Computed values

| Compound | Space group | System | Theory | Remark | E_form [eV atom⁻¹] |
|---|---|---|---|---|---|
| Sn4MgCd3O8 | - | sheet | PBEsol | - | -1.13 |
| monoclinic NbSeSBr2 | C2/m, no. 12 | - | r2SCAN+D3(BJ) | - | -1.07 |
| cubic PdCs2F6 | Fm-3m, no. 225 | - | PET-MAD-S 1.6 (machine-learned potential) | - | -2.38 |
| orthorhombic ordered Ba0.5Ca0.5Si2 | C2221, no. 20 | - | WC | doubtful: it includes the strain energy of another functional's geometry | -0.45 |